| Formula | Space group | System | Method | Remark | Result |
|---|---|---|---|---|---|
| K3TaNb2O9 | Cm | +1% biaxial strain in the (001) plane | PBE | doubtful | harmonic average of the effective mass of holes over crystal directions 1.612 mₑ |
| rock-salt SrS | Fm-3m, No. 225 | +1% uniaxial strain along [001] | PBEsol+D3(BJ) | - | harmonic average of the effective mass of holes over crystal directions 0.489 mₑ; strain energy 1.067 meV/atom; σ_uniaxial (tensile > 0) 1.300 GPa |
| monoclinic SnSiO4 | C2, No. 5 | at 4.5 GPa | GLLB-SC | doubtful | harmonic average of the effective mass of holes over crystal directions 8.621 mₑ |
| orthorhombic Zn3CdO4 | Amm2, No. 38 | - | PBEsol | doubtful: the gap is so narrow that the bands may be inverted | harmonic average of the effective mass of holes over crystal directions 0.191 mₑ |
| orthorhombic AlGa2N3 | Cmc21, No. 36 | -2.4% biaxial strain in the (001) plane, other dimensions held | LDA | - | harmonic average of the effective mass of holes over crystal directions 0.615 mₑ |
| orthorhombic Pb5CdS6 | Cmm2, No. 35 | - | PBEsol | doubtful: the gap is so narrow that the bands may be inverted | harmonic average of the effective mass of holes over crystal directions 0.260 mₑ |
| tetragonal Ta2O5 | I4/mmm, No. 139 | - | PBEsol | doubtful | harmonic average of the effective mass of holes over crystal directions 1.488 mₑ |
| AlIn3O6 | R3 | -3% biaxial strain in the (10-10) plane | PBE | doubtful | harmonic average of the effective mass of holes over crystal directions 1.980 mₑ |